Calculated properties

Compound; Symmetry; Case; Theory; Remark; Result
Ni3Al (001) surface; Pmmn, #59; film 4.3 angstroms in thickness; DFT-HSE06; -; work function φ 4.79 eV
NbRu5Al4; P4/mmm, #123; -; DFT-PBEsol; -; volume 13.7 Å^3/atom
ZrTi2SiO8 (100) surface; Cmmm, #65; film 9.5 angstroms in thickness; DFT-PBEsol; -; surface energy 1.05 J/m2
ordered Sn0.2Si0.8; Imma, #74; neutral Si vacancy (site 4 of 4), 50-atom cell, Si-rich growth conditions; MACE-MPA-0 (machine-learned potential); -; formation energy E_f 1.28 eV
double perovskite MgLa2HfO6; -; substitutional N on the O site (site 3 of 3), 4.17% N doping; HSEsol; -; "calculated largest spacing between adjacent energy levels near the Fermi level 3.068 eV; calculated occupied-unoccupied gap 2.191 eV; net spin magnetization integrated over the cell 1 μ_B; maximum site-projected spin moment 0.536 μ_B"
YAgHfS4; Imma, #74; -; DFT-HSE06; -; heat of formation -1.66 eV/atom
Pb4S2SeTe; R-3m; Ga substituting for Pb (next to 3 S and 3 Se), 1 in 16; DFT (LDA); doubtful: it includes the strain energy of another functional's geometry; substitutional energy 1.15 eV
La2Pd4Ge3As; P4mm; neutral La vacancy (next to 4 As, 4 Ge and 8 Pd), 30-atom cell; BEEF-vdW; -; D(E) averaged from about 0.4 eV below to about 0.4 eV above E_F 0.589 states/eV per atom